Calculated properties

Calculations on dipalladium silicide [P-62m] (Fe2P structure, under uniaxial tensile stress along [2-1-10]) with PBEsol (remark: not checked against measurements) yield an ε_eng at peak tensile stress of 12.5 %. Calculations on an O atom (bonded to 3 In and 1 Ga; 2.65 Å from the defect) at interstitial H (charge -1; as H on metal; nearest metals Ga at 1.6 Å, Ga at 2.9 Å, In at 3.0 Å, Zn at 3.5 Å and Ga at 3.5 Å) in amorphous oxide with a metal composition of In:Ga:Zn = 3:2:1 with r2SCAN (remark: such values missed their lab check; a learned potential made the glass; usually not the lowest form at this charge) yield a ¹⁷O quadrupole coupling C_Q (eQV_zz/h) of 1.57 MHz and an electric field gradient asymmetry parameter of 0.84. With PBEsol, we obtain for a lone Ti ad-atom directly on InAs(110), with no layer in between (remark: the same calculation in r2SCAN+rVV10 missed its lab check on metal adatoms; the adatom is metastable, as it's lower once it enters or rearranges the surface; it lies within the top layers, so is no ordinary adatom; functionals disagree on its spin) an adatom adsorption energy E_ads (gas-phase atom as zero, negative if bound) of -4.221 eV. With DD-PBE0 on HSE06 geometries, we obtain for Au on Si's site next to interstitial Cr in diamond cubic Si [Fd-3m] (charge 0, spin 3/2, about C3v symmetry, nucleus: Si with 4 Si at 2.36 to 2.42 Å and 1 Cr at 2.75 Å, 2.75 Å from the atom with the most spin, mean of 3 alike) (remark: may be spin-contaminated; sensitive to the k-mesh) a net spin within the atom's Voronoi cell of 0.045 electrons.